{"compound": "F impurity at the coincidence-matched Ru(0001)/Ta(110) (bcc) heterointerface", "system": "one solute atom per 0.76 nm², matched at 6:5 surface cells, rotated by 19.5°, Ta strained by 0.2% and -1.8%", "method": "r²SCAN", "remark": "not checked against measurements; an idealized interface, with no sites tried inside the Ta", "segregation energy from a substitutional site in bulk Ru (negative if bound) (most stable site) [eV]": -3.39}
{"compound": "Zr in hcp Ru at the symmetric tilt grain boundary with boundary plane (202̄1) and rotation axis [12̄10]", "system": "one solute atom per 0.72 nm²", "method": "GGA-PBEsol", "remark": "the same calculation in r2SCAN missed its lab check", "segregation energy from a substitutional site in bulk Ru (negative if bound) (most stable site) [eV]": -1.01}
{"compound": "Sn solute at the coincidence interface between Ru(0001) and Ti(0001)", "system": "one solute atom per 1.01 nm², matched at 16:13 surface cells, rotated by 13.9°, Ti strained by 2.2% and 2.2%", "method": "RPBE", "remark": "not checked against measurements; an idealized interface, with no sites tried inside the Ti", "segregation energy from a substitutional site in bulk Ru (negative if bound) (most stable site) [eV]": -0.55}